Calculated properties

* GaAs (F-43m), Fe on Ga's site at the coherent twin boundary on (111), a rotation twin, charge 0, relative to its site in the bulk: PBEsol on rescaled r²SCAN geometries (VASP) (remark: not checked against measurements) site energy E_site in hexagonal (ABA) stacking at a distance of 1.2 Å from the central plane of the fault in the anion-face direction -0.031 eV, E_site at d = 2.0 Å from the fault center (cation-face side, cubic layer) -0.004 eV
* SiC (F-43m), interstitial H at the intrinsic stacking fault on (111), charge +1, relative to its lowest site in the bulk on the polar fault's lower-energy side: r²SCAN (VASP) (remark: not checked against measurements; uncertain by about 0.01 eV from the potential step across the fault) relative energy of the site coordinated by 1 C, 0.5 Å from the fault centre towards the anion-terminated face 0.150 eV, relative energy of the site coordinated by 1 C, 1.9 Å from the fault centre towards the anion-terminated face 0.382 eV, site energy E_site for a position adjacent to 1 C and offset 2.1 Å from the middle of the fault toward the cation-polar face 0.031 eV, relative energy of the site coordinated by 1 C, 3.4 Å from the fault centre towards the anion-terminated face 0.243 eV, site energy E_site for a position adjacent to 1 C and offset 4.0 Å from the middle of the fault toward the cation-polar face -0.015 eV, relative energy of the site coordinated by 1 C, 6.0 Å from the fault centre towards the anion-terminated face 0.246 eV
* Ge (No. 194), substitutional tellurium atom occupying the germanium site at the (0001) stacking fault of type I3 (T2), charge state 0, relative to its bulk site: PBEsol on rescaled r²SCAN geometries (VASP) (remark: not checked against measurements; the charge may not stay on the guest; a lower structure may be missing) site energy at 1.2 Å from the fault center (hexagonal stacking) 0.084 eV, E_site at d = 2.1 Å from the fault center (cubic layer) 0.064 eV
* GaP (No. 216), Si substituting for Ga at an intrinsic stacking fault (ISF) on (111), net charge +1, measured from its energy in the bulk on whichever side of the polar fault is lower in energy: r²SCAN (VASP) (remark: not checked against measurements; uncertain by about 0.005 eV from the potential step across the fault) E_site at d = 0.4 Å from the fault center (cation-face side, hexagonal layer) 0.005 eV, site energy E_site in hexagonal (ABA) stacking at a distance of 2.8 Å from the central plane of the fault in the anion-face direction 0.018 eV, E_site at d = 3.6 Å from the fault center (cation-face side, cubic layer) -0.010 eV, segregation energy E_seg (negative if favorable) in locally cubic stacking, 5.9 Å from the fault center on the anion-face side 0.001 eV, E_site at d = 9.9 Å from the fault center (cation-face side, cubic layer) 0.003 eV
* Al (Fm-3m), Ti on Al's site at the coherent twin boundary on (111), relative to its site in the bulk: r²SCAN (VASP) (remark: not checked against measurements; the reference site may not be converged) site energy at 0.0 Å from the fault center (hexagonal stacking) -0.003 eV, E_site at d = 2.3 Å from the fault center (cubic layer) 0.040 eV, E_site at d = 4.6 Å from the fault center (cubic layer) 0.068 eV, E_site at d = 6.9 Å from the fault center (cubic layer) 0.069 eV
* Si (No. 227), oxygen interstitial at an intrinsic-type stacking fault with (111) fault plane, defect charge 0, most favorable bulk site taken as zero: r²SCAN (VASP) (remark: not checked against measurements) relative energy of the site adjacent to 2 silicon atoms at a distance of 0.0 Å from the middle of the fault -0.020 eV, relative energy of the site adjacent to 2 silicon atoms at a distance of 1.6 Å from the middle of the fault -0.013 eV, relative energy of the site adjacent to 2 silicon atoms at a distance of 3.0 Å from the middle of the fault -0.014 eV